Q: What does DD-r2SCAN give for F on O's site next to N on O's site in monoclinic HfO2 (P21/c) (in its lowest form at each charge) (remark: not checked against measurements)?
A: The relaxation volume ΔV_rel of the -1 charge state, Fermi energy at the valence band edge is 6.0 Å³ and the defect relaxation volume in charge state -1 at EF = E_CBM is 4.7 Å³.

Task: estimate the r²SCAN result for a substitutional Co impurity (CoIr) in face-centered cubic Ir (remark: the same calculation in PBEsol missed its lab check).
Answer: defect relaxation volume -2.3 Å³, biaxial strain coefficient of the formation energy, (111) plane, tensile strain positive 82 meV/% and ∂E_form/∂ε for [100] uniaxial loading with free lateral relaxation, tensile strain positive 24 meV/%

Q: What does r²SCAN give for an oxygen divacancy (VO–VO) in HfZrO₄ (Pc) (ordered phase of the alloy, minimum-energy defect configuration at each q) (remark: not checked against measurements)?
A: The relaxation volume ΔV_rel of the +2 charge state, Fermi energy at the valence band edge is -2.1 Å³, the defect relaxation volume in charge state +2 at EF = E_CBM is 2.1 Å³, the strain derivative of the defect formation energy, dE_f/dε, for biaxial tension in the (001) plane, q = +2, EF at the VBM is 50 meV/% and the strain derivative of the defect formation energy under uniaxial tension along [100], charge state +2, Fermi level at the VBM is 7 meV/%.

Q: What does r²SCAN give for a Hf substitutional on Al (HfAl) in wurtzite AlN (P6₃mc) (ground-state configuration in each charge state) (remark: the spin is unsure; not checked against measurements)?
A: The relaxation volume ΔV_rel of the -1 charge state, Fermi energy at the valence band edge is 11.2 Å³, the defect relaxation volume in charge state -1 at EF = E_CBM is 4.4 Å³, the strain derivative of the defect formation energy, dE_f/dε, for biaxial tension in the (001) plane, q = -1, EF at the VBM is -383 meV/%, the strain derivative of the defect formation energy for uniaxial stress along [100] (tensile strain positive), charge state -1, EF at the VBM, minimum over defect orientations is -137 meV/% and the max ∂E_form/∂ε for [100] uniaxial stress, tension positive, maximum taken over orientations, charge state q = -1, εF = VBM is -136 meV/%.

Task: estimate the HSE06 result for a Rh substitutional on Ga (RhGa) in InGaZnO₄ (P2/m) (ordered cation distribution, stable (not metastable) configuration for each charge state) (remark: not checked against measurements).
Answer: relaxation volume ΔV_rel of the +1 charge state, Fermi energy at the valence band edge 5.3 Å³ and defect relaxation volume in charge state +1 at EF = E_CBM 8.9 Å³

Q: What does r²SCAN give for an Y self-interstitial (Yᵢ) in YSi (Cmcm)?
A: The ΔV_rel, 192-site supercell is 25.7 Å³, the shortest defect–Y distance is 2.63 Å and the Bader charge of the Y defect atom is 0.64 e.

Task: estimate the r²SCAN result for interstitial S (Sᵢ) in monoclinic Ga₂O₃ (at the global minimum of its migration energy profile) (remark: a rival form or path lies close; not checked against measurements).
Answer: relaxation volume in charge state 0 20.1 Å³

Task: estimate the r²SCAN result for a Ni vacancy defect (VNi) in Ni₂Si (Pnma) (Ni 4c site with nearest-neighbor Si at 2.32 Å).
Answer: ΔV_rel, 192-site supercell -3.3 Å³ and vacancy-to-nearest-Si distance 2.22 Å

Q: What does HSE06 give for an Au substitutional on Si (AuSi) in beta-Si₃N₄ (P6₃/m) (ground-state configuration in each charge state) (remark: the spin is unsure; not checked against measurements)?
A: The relaxation volume ΔV_rel of the -1 charge state, Fermi energy at the valence band edge is 10.6 Å³, the defect relaxation volume in charge state -1 at EF = E_CBM is 8.4 Å³, the strain derivative of the defect formation energy, dE_f/dε, for biaxial tension in the (001) plane, q = -1, EF at the VBM is -252 meV/%, the strain derivative of the defect formation energy for uniaxial stress along [100] (tensile strain positive), charge state -1, EF at the VBM, minimum over defect orientations is -163 meV/% and the max ∂E_form/∂ε for [100] uniaxial stress, tension positive, maximum taken over orientations, charge state q = -1, εF = VBM is 6 meV/%.

Q: What does r²SCAN give for a Sn substitutional on Zn (SnZn) in wurtzite ZnO (ground-state configuration in each charge state) (remark: not checked against measurements)?
A: The relaxation volume ΔV_rel of the +2 charge state, Fermi energy at the valence band edge is 12.9 Å³, the defect relaxation volume in charge state +2 at EF = E_CBM is 16.2 Å³, the strain derivative of the defect formation energy, dE_f/dε, for biaxial tension in the (001) plane, q = +2, EF at the VBM is -168 meV/% and the strain derivative of the defect formation energy under uniaxial tension along [100], charge state +2, Fermi level at the VBM is -44 meV/%.

Q: What does r²SCAN give for a substitutional vanadium impurity in body-centered cubic Ta (remark: the same calculation in PBEsol missed its lab check)?
A: The defect relaxation volume is -3.3 Å³, the biaxial strain coefficient of the formation energy, (110) plane, tensile strain positive is 40 meV/% and the ∂E_form/∂ε for [100] uniaxial loading with free lateral relaxation, tensile strain positive is 10 meV/%.

Q: What does DD-r2SCAN give for a F–F defect pair (Fᵢ–F_{O}) in low quartz (SiO₂) (ground-state configuration in each charge state) (remark: the pair may not be bound; not checked against measurements)?
A: The relaxation volume ΔV_rel of the -2 charge state, Fermi energy at the valence band edge is 21.7 Å³, the defect relaxation volume in charge state -2 at EF = E_CBM is -19.6 Å³, the strain derivative of the defect formation energy, dE_f/dε, for biaxial tension in the (001) plane, q = -2, EF at the VBM is -97 meV/%, the strain derivative of the defect formation energy for uniaxial stress along [100] (tensile strain positive), charge state -2, EF at the VBM, minimum over defect orientations is -43 meV/% and the max ∂E_form/∂ε for [100] uniaxial stress, tension positive, maximum taken over orientations, charge state q = -2, εF = VBM is -37 meV/%.

Q: What does r²SCAN give for an Ir substitutional on Ti (IrTi) in B1 TiC (remark: not checked against measurements)?
A: The defect relaxation volume is -0.7 Å³, the biaxial strain coefficient of the formation energy, (001) plane, tensile strain positive is 16 meV/% and the ∂E_form/∂ε for [100] uniaxial loading with free lateral relaxation, tensile strain positive is 7 meV/%.

Q: What does RPBE give for a Si-vacancy complex (VAl–SiAl) in fcc Al (at the global minimum of its migration energy profile) (remark: a rival form or path lies close; the same calculation in PBEsol missed its lab check)?
A: The defect relaxation volume is -7.9 Å³.

Task: estimate the r²SCAN result for a Zn substitutional on Ni (ZnNi) in CsCl-type NiAl (remark: not checked against measurements).
Answer: defect relaxation volume 4.7 Å³, biaxial strain coefficient of the formation energy, (001) plane, tensile strain positive -38 meV/% and ∂E_form/∂ε for [100] uniaxial loading with free lateral relaxation, tensile strain positive -11 meV/%

Q: What does DD-r2SCAN give for interstitial Rh (Rhᵢ) in wurtzite GaN (P6₃mc) (ground-state configuration in each charge state) (remark: not checked against measurements)?
A: The relaxation volume ΔV_rel of the +1 charge state, Fermi energy at the valence band edge is 16.5 Å³, the defect relaxation volume in charge state +1 at EF = E_CBM is 22.5 Å³, the strain derivative of the defect formation energy, dE_f/dε, for biaxial tension in the (001) plane, q = +1, EF at the VBM is -416 meV/% and the strain derivative of the defect formation energy under uniaxial tension along [100], charge state +1, Fermi level at the VBM is -140 meV/%.